Simulation summary

r2SCAN+rVV10 run on amorphous HfO2 with 6.7×10¹⁴ OH/cm², reaction C7H18NO3Si* + H* → C7H19NO3Si at a full inhibitor layer of (3-aminopropyl)triethoxysilane (bound by APTES + H* → SiC7H18NO2* + C2H6O; 1.7 per nm²), surface cell area 1.19 nm² (remark: one patch of a glass that a learned potential made; the reference surface relaxed to a lower form) finished: H–O separation at the saddle point for the bond that forms = 1.12 angstrom, dTS(O–H) of the bond cleaved in the reaction = 1.37 angstrom, dTS(N–Hf) of the bond cleaved in the reaction = 2.40 angstrom, O-Hf interatomic distance at the TS geometry (shorter of two bonds broken in the reaction) = 2.27 angstrom, oxygen–hafnium distance in the transition state for the longer of the two such bonds broken in the reaction = 3.70 angstrom, lower bound on the imaginary frequency along the reaction coordinate at the transition state = 549 cm⁻¹